First-principles data

Compound, Space group, Case, Method, Result
Pb2TiSnO6, R3m, -, PBE, a-axis length 5.742 angstrom; unit cell dimension c 14.20 angstrom; mass density 8.316 g cm⁻³; avg. NN distance r_NN 2.088 angstrom; mean Pb–neighbor distance (3 nearest neighbors) 2.523 angstrom
tungsten (W), -, "copper substitutional (CuW), site fraction 1/32", PBEsol, a-axis length 3.148 angstrom; mean distance between the dopant and its 8 nearest neighbours 2.732 angstrom; per-atom volume change ΔV/V_0 -0.593 %
cubic ReO3, Pm-3m, "N substituting for O, 1 in 24", r2SCAN, a-axis length 3.767 angstrom; mean distance between the dopant and its 2 nearest neighbours 1.838 angstrom; per-atom volume change ΔV/V_0 0.117 %
Hg2SSe, "P3m1, No. 156", "gallium replacing mercury (GaHg) (site 3 of 6), site fraction 1/18", PBEsol, a-axis length 4.254 angstrom; unit cell dimension c 20.72 angstrom; mean distance between the dopant and its 4 nearest neighbours 2.338 angstrom; per-atom volume change ΔV/V_0 -0.678 %
Ti2NbVO8, "P1, No. 1", "zirconium replacing titanium (Zr_Ti) (site 2 of 2), site fraction 1/6", LDA, a-axis length 3.770 angstrom; b 6.455 angstrom; unit cell dimension c 6.513 angstrom; mean distance between the dopant and its 6 nearest neighbours 2.079 angstrom; per-atom volume change ΔV/V_0 2.124 %
IrCo3Si4, "R3, No. 146", "nickel replacing cobalt (NiCo), dopant: Ni, 8.33%", r2SCAN, a-axis length 6.344 angstrom; unit cell dimension c 7.795 angstrom; mean distance between the dopant and its 13 nearest neighbours 2.573 angstrom; per-atom volume change ΔV/V_0 0.221 %
GaB4N5, R3m, -, r2SCAN, a-axis length 2.684 angstrom; unit cell dimension c 33.28 angstrom
WSeTe, "P-6m2, No. 187", "niobium replacing tungsten (NbW) (next to 6 Te), doped at 1 in 8, biaxially strained by -0.5% in the (0001) plane", rev-vdW-DF2, a-axis length 3.398 angstrom; unit cell dimension c 13.72 angstrom; mean distance between the dopant and its 6 nearest neighbours 2.771 angstrom; per-atom volume change ΔV/V_0 0.556 %